[DFT (r2SCAN)] EuMnOSe (space group Cmc21, no. 36): V_zz at the Se nucleus = -5.93 ×10²¹ V/m², selenium electric field gradient (EFG) asymmetry parameter = 0.13
[DFT (r2SCAN)] ErTiGe (space group P4/nmm, no. 129): V_zz at the Ti nucleus = -0.37 ×10²¹ V/m², titanium electric field gradient (EFG) asymmetry parameter = 0.00, Ti NQCC (absolute value) = 2.23 MHz, Ti NQR frequency ν_NQR (highest line) = 0.478 MHz, V_zz at the Ge nucleus = 1.34 ×10²¹ V/m², germanium electric field gradient (EFG) asymmetry parameter = 0.00
[DFT (r2SCAN)] BaAgAu4In2 (space group R-3m, no. 166): V_zz at the In nucleus = 5.69 ×10²¹ V/m², indium electric field gradient (EFG) asymmetry parameter = 0.00, In NQCC (absolute value) = 106 MHz, In NQR frequency ν_NQR (highest line) = 17.7 MHz
[DFT (r2SCAN)] SrYMg2Au4 (space group R-3m, no. 166): V_zz at the Sr nucleus = -3.31 ×10²¹ V/m², strontium electric field gradient (EFG) asymmetry parameter = 0.00, Sr NQCC (absolute value) = 24.4 MHz, Sr NQR frequency ν_NQR (highest line) = 4.06 MHz, V_zz at the Y nucleus = -3.74 ×10²¹ V/m², yttrium electric field gradient (EFG) asymmetry parameter = 0.00
[r2SCAN+U] CaMgMnF6 (space group P-31c): V_zz at the Ca nucleus = 2.90 ×10²¹ V/m², calcium electric field gradient (EFG) asymmetry parameter = 0.00, Ca NQCC (absolute value) = 2.86 MHz, Ca NQR frequency ν_NQR (highest line) = 0.612 MHz, V_zz at the Mg nucleus = 0.36 ×10²¹ V/m², magnesium electric field gradient (EFG) asymmetry parameter = 0.00
[DFT (r2SCAN)] Na3Np3PuS8 (space group R-3m, no. 166): V_zz at the Na nucleus = -0.10 ×10²¹ V/m², sodium electric field gradient (EFG) asymmetry parameter = 0.12, Na NQCC (absolute value) = 0.249 MHz, Na NQR frequency ν_NQR (highest line) = 0.125 MHz
[r2SCAN+U] double perovskite Nd2CoMnO6: V_zz at the Co nucleus = 10.6 ×10²¹ V/m², cobalt electric field gradient (EFG) asymmetry parameter = 0.20, Co NQCC (absolute value) = 108 MHz, Co NQR frequency ν_NQR (highest line) = 23.0 MHz, V_zz at the Mn nucleus = 0.60 ×10²¹ V/m², manganese electric field gradient (EFG) asymmetry parameter = 0.61
[r2SCAN+rVV10] C4H10Cl2N2NiO2 (space group P21/c): V_zz at the N nucleus = -5.50 ×10²¹ V/m², nitrogen electric field gradient (EFG) asymmetry parameter = 0.10, N NQCC (absolute value) = 2.72 MHz, N NQR frequency ν_NQR (highest line) = 2.11 MHz, V_zz at the Ni nucleus = 3.00 ×10²¹ V/m², nickel electric field gradient (EFG) asymmetry parameter = 0.38